First-principles data

Task: estimate the r2SCAN+rVV10 result for a single V adatom on Si(100)-(2×1), with one Cl on each dimer atom (remark: a lower site may have been missed; the adatom is metastable, as it's lower once it enters or rearranges the surface; may depend on the cell and k-mesh).
Answer: distance to the nearest Cl atom (at its lowest site) 2.51 Å, height above the clean surface's outermost atom (at its lowest site) -0.12 Å, Bader charge (at its lowest site) 1.06 e and magnitude of its Hirshfeld spin moment (at its lowest site) 3.15 μB